Simulation summary

compound & symmetry & system & theory & remark & result \\
\hline
GaHgTeI & P3m1 & - & rVV10 & - & single-crystal elastic constant C13 15.46 GPa; single-crystal elastic constant C33 34.09 GPa; single-crystal elastic constant C44 10.71 GPa; Poisson's ratio (Voigt–Reuss–Hill average) 0.286 \\
MgBaS$_{2}$ & Pnma & (001) facet, film 20.7 angstroms in thickness & HISS & doubtful: it includes the strain energy of another functional's geometry & γ$_{surf}$ 0.6 J/m² \\
ZnHgSeTe & Pm & - & TPSSh & - & theoretical maximum gap around the Fermi energy 0.569 eV; theoretical energy gap between occupied and unoccupied states 0.569 eV \\
Sr2IrAuIn4 & Amm2 & (010) surface, 11.2 Å film & PET-OMat-S (machine-learned potential) & - & γ$_{surf}$ 0.7 J/m² \\
Mg$_{2}$Pb$_{10}$Te$_{3}$Se$_{6}$S$_{3}$ & I4/mmm & - & DFT-PBEsol & doubtful: the cell and its end members may not have kept one structure & formation energy referenced to the P4/mmm phases of Pb$_{5}$MgSe$_{3}$S$_{3}$ and Pb$_{5}$MgTe$_{3}$Se$_{3}$ 9.595 meV per atom \\
MoTiC & R3m & - & DFT (LDA) & - & mean density of states in a window of roughly ±0.4 eV centred on E$_{F}$ 0.749 states/eV per atom \\
Cu$_{8}$Fe & I4/mmm & (001) facet, film 3.5 angstroms in thickness & EAM (force field) & not the ground state & γ$_{surf}$ 1.6 J/m² \\
TlPd$_{2}$Se$_{3}$ & P-3m1 & Pb$_\text{Tl}$ center, 1 of 6 replaced & DFT-HSE06 & doubtful & theoretical maximum gap around the Fermi energy 0.570 eV \\
Ni$_{4}$Pd$_{3}$Co & Pm & - & DFT-PBEsol & - & mean density of states in a window of roughly ±0.4 eV centred on E$_{F}$ 1.352 states/eV per atom; spin polarisation near the Fermi level -62.67 %; largest single-site spin moment (m$_{max}$) 1.935 μB \\
CuCs$_{5}$Sb$_{2}$ & R-3m & (10-10) facet, film 9.2 angstroms in thickness & HSEsol & doubtful: the gap is so narrow that the bands may be crossed or inverted & theoretical smallest valence-to-conduction band gap at the same k-point 0.157 eV \\
SnMn$_{2}$CaO$_{6}$ & R3 & Co$_\text{Mn}$ center (site 2 of 2), 1 of 8 replaced & DFT-HSE06 & - & length of lattice vector a 5.247 Å; length of lattice vector c 14.51 Å; ⟨d$_{NN}$⟩ (dopant site, 6-fold coordination) 2.180 Å; atomic volume change ΔΩ/Ω$_{0}$ -0.739 % \\
Ag$_{2}$Pt$_{3}$ & I4/mmm & (001) facet, film 10.1 angstroms in thickness & DFT-HSE06 & doubtful: it includes the strain energy of another functional's geometry & γ$_{surf}$ 0.9 J/m² \\
VTiO$_{4}$ & C2/m & - & AM05 & - & magnetic moment 0.2 Bohr magnetons per atom \\
CuGdOSe & P4/nmm & (100) facet, film 5.8 angstroms in thickness & DFT-HSE06 & - & theoretical electronic band gap 1.3 eV \\
Zr2MoRh & Fm-3m & (110) surface, 9.2 Å film & rev-vdW-DF2 & - & theoretical electronic band gap 0.0 eV \\
Hf$_{2}$N & Pnnm & - & r2SCAN+D3(BJ)-ATM & - & mean density of states in a window of roughly ±0.2 eV centred on E$_{F}$ 0.387 states/eV per atom \\
TaLi$_{3}$O$_{4}$ & I-43m & V$_\text{O}^{0}$ center (next to 5 Li and 1 Ta), 32-atom host supercell & DFT-r2SCAN & - & mean outward relaxation of the nearest neighbours around the defect 0.064 Å; displacement d$_{max}$ of the most displaced host atom 0.157 Å \\
SnPd$_{2}$ & Pnma & - & mBEEF & doubtful: it includes the strain energy of another functional's geometry & heat of formation -0.6 eV/atom \\
Si7CGe6 & R3 & Ga substituting for Si (site 2 of 3), 1 in 14 & DFT-HSE06 & doubtful: it includes the strain energy of another functional's geometry & substitution energy 0.5 eV \\
Al$_{4}$NP$_{3}$ & R3m & (11-20) facet, film 5.5 angstroms in thickness & DFT-HSE06 & - & theoretical smallest valence-to-conduction band gap at the same k-point 1.296 eV \\
GaNiCoHf & F-43m & (110) facet, film 8.5 angstroms in thickness & r2SCAN+rVV10 & doubtful: it includes the strain energy of another functional's geometry & γ$_{surf}$ 2.4 J/m² \\
AuSnSb2 & Cmmm & - & DFT-r2SCAN & - & length of lattice vector a 5.953 Å; lattice parameter b 8.296 Å; length of lattice vector c 4.179 Å; volumetric mass density 8.999 g cm⁻³; average nearest-neighbor distance ⟨d$_{NN}$⟩ 2.842 Å; minimum distance between any two atoms 2.798 Å \\
In$_{12}$ScSr$_{3}$ & P4/mmm & In$_\text{Sr}^{0}$ center (site 1 of 2), 32-atom host supercell & DFT-r2SCAN & - & mean density of states in a window of roughly ±0.4 eV centred on E$_{F}$ 0.475 states/eV per atom \\
O3-TiNaS$_{2}$ & R-3m & H$_\text{i}^{0}$ center, 28-atom supercell, elemental reference states & rev-vdW-DF2 & doubtful: it includes the strain energy of another functional's geometry & energy of formation 1.1 eV \\